Simulation summary

According to r2SCAN meta-GGA, Th(HSO4)2(SO4) [P-1] has a mean on site force constant (Th) of 281 N/m, a mean on site force constant (H) of 217 N/m, a mean on site force constant (S) of 1265 N/m and a mean on site force constant (O) of 394 N/m.
According to r2SCAN meta-GGA, hexagonal Pr-Ni-In compound PrNiIn [No. 189] has a mean on site force constant (Pr) of 84 N/m, a mean on site force constant (Ni) of 52 N/m and a mean on site force constant (In) of 88 N/m.
At the r2SCAN+rVV10 level, rock-salt scandium antimonide shows a mean on site force constant (Sc) of 100 N/m and a mean on site force constant (Sb) of 120 N/m.
At the r2SCAN meta-GGA level, orthorhombic ZnTi2O2(PO4)2 [No. 43] shows a mean on site force constant (Zn) of 135 N/m, a mean on site force constant (Ti) of 458 N/m, a mean on site force constant (P) of 979 N/m and a mean on site force constant (O) of 326 N/m.
According to r2SCAN meta-GGA, trigonal calcium palladium fluoride CaPdF6 [No. 163] has a mean on site force constant (Ca) of 130 N/m, a mean on site force constant (Pd) of 804 N/m and a mean on site force constant (F) of 148 N/m.
According to r2SCAN meta-GGA, skutterudite rhodium triphosphide has a mean on site force constant (Rh) of 319 N/m and a mean on site force constant (P) of 235 N/m.
According to r2SCAN+rVV10, Ba2HOBr [P3m1] has a mean on site force constant (Ba) of 99 N/m, a mean on site force constant (O) of 78 N/m, a mean on site force constant (H) of 42 N/m and a mean on site force constant (Br) of 40 N/m.
At the r2SCAN+rVV10 level, rhombohedral barium gold nitride Ba2AuN [No. 166] shows a mean on site force constant (Ba) of 76 N/m, a mean on site force constant (Au) of 28 N/m and a mean on site force constant (N) of 54 N/m.